Calculated properties

Within rev-vdW-DF2, the point defect Au_Sc in discandium carbide (P-3m1) (1 in 18) is found to have a DOS near E_F (about ±0.4 eV) of 0.762 states/eV per atom.
Within DFT (PBEsol), Ru substituting for Rh in MnRh (Pm-3m) (1 in 16) is found to have a DOS near E_F (about ±0.4 eV) of 0.786 states/eV per atom, a spin polarization near E_F of 70.73 %, a net spin magnetisation per cell of 63.6 μB and a largest single-site spin moment (m_max) of 3.429 μB.
A neutral Ge vacancy in WCoGe2Si2 (P4/mmm) (24-atom cell) was studied in r²SCAN+SOC, where its DOS near E_F (about ±0.4 eV) equals 0.278 states/eV per atom.
Within optB88-vdW, fluorite-type cobalt disilicide is found to have a DOS near E_F (about ±0.4 eV) of 0.382 states/eV per atom.
Ti2Nb2CN3 (P4mm) was studied in HSE06 hybrid DFT, where its DOS near E_F (about ±0.4 eV) equals 0.343 states/eV per atom.
The point defect V_Pd^0 in PdAu (C2/m) (36-atom cell) was studied in r²SCAN+D3(BJ)-ATM, where its DOS near E_F (about ±0.4 eV) equals 0.831 states/eV per atom.
Within MS0, Ti substituting for Zr in ZrPd3Ge2 (Pmc21) (1 in 4) is found to have a DOS near E_F (about ±0.4 eV) of 0.551 states/eV per atom.
The point defect Sn_Si in La2Fe2GeSi (P4mm) (1 in 4) was studied in r²SCAN+SOC, where its DOS near E_F (about ±0.4 eV) equals 0.835 states/eV per atom.
CaMg6Cu6 (C2/m) was studied in r²SCAN+D3(BJ), where its DOS near E_F (about ±0.4 eV) equals 0.391 states/eV per atom.
Within HSE06 hybrid DFT, Sc4InAl (Amm2) is found to have a DOS near E_F (about ±0.4 eV) of 0.877 states/eV per atom.
The point defect Ge_Ga in Ta10Ga6N (P-31m) (1 in 12) was studied in HSE12s (remark: doubtful: the average over energy may be far from the value at the Fermi level itself, and can even change the other way), where its DOS near E_F (about ±0.4 eV) equals 0.290 states/eV per atom.
Within r2SCAN meta-GGA, the point defect Ti_Zr in Hf2ZrIrAu2Al3 (Amm2) (1 in 4) is found to have a DOS near E_F (about ±0.4 eV) of 0.490 states/eV per atom.
Within HSE06 hybrid DFT, CoNiSi (Pnma) is found to have a DOS near E_F (about ±0.4 eV) of 0.529 states/eV per atom.
Within r2SCAN meta-GGA, the point defect Mo_Ge in dinickel germanide (P63/mmc) (1 in 12) is found to have a DOS near E_F (about ±0.4 eV) of 0.577 states/eV per atom.
Within LAK, YNi3Al2 (Cmmm) is found to have a DOS near E_F (about ±0.4 eV) of 0.684 states/eV per atom.
VB3 (C2/m) was studied in GAM, where its DOS near E_F (about ±0.4 eV) equals 0.189 states/eV per atom.
The point defect B_i^0 in Ba2CuN2 (I4/mmm) (25-atom cell) was studied in HSE06 hybrid DFT, where its DOS near E_F (about ±0.4 eV) equals 0.319 states/eV per atom.
The point defect Co_Ti in α-titanium (P63/mmc) (1 in 36) was studied in BEEF-vdW, where its DOS near E_F (about ±0.4 eV) equals 1.389 states/eV per atom.
Co2PtCu12Al (C2/m) was studied in DFT (PBEsol), where its DOS near E_F (about ±0.4 eV) equals 0.652 states/eV per atom, its spin polarization near E_F equals -47.46 % and its largest single-site spin moment (m_max) equals 1.352 μB.
MnCoPd6 (P4/mmm) was studied in r²SCAN+rVV10, where its DOS near E_F (about ±0.4 eV) equals 0.774 states/eV per atom, its spin polarization near E_F equals -33.36 % and its largest single-site spin moment (m_max) equals 4.224 μB.
Within DFT-LDA, Au8Ge (I4/mmm) is found to have a DOS near E_F (about ±0.4 eV) of 0.337 states/eV per atom.
Within r²SCAN+SOC, Mo substituting for W in TiWP2 (P-3m1) (1 in 9) is found to have a DOS near E_F (about ±0.4 eV) of 0.437 states/eV per atom.
The point defect Fe_Cr in MoCr4Pt (F-43m) (1 in 16) was studied in LAK, where its DOS near E_F (about ±0.4 eV) equals 0.859 states/eV per atom.
Within PBEsol+U, a neutral Mg vacancy (site 1 of 2) in Mg2IrCuO6 (R3) (40-atom cell) is found to have a DOS near E_F (about ±0.4 eV) of 0.591 states/eV per atom.